First-principles data

a fit to the RPA's screening (on r2SCAN's bands) gives LiMgH3 (R3c) an inverse range of the screening of 1.17 Å⁻¹.

r2SCAN meta-GGA predicts that the (110) GaNi2Ca surface (Fm-3m, no. 225) (spin-restricted) has a work function of 2.65 eV.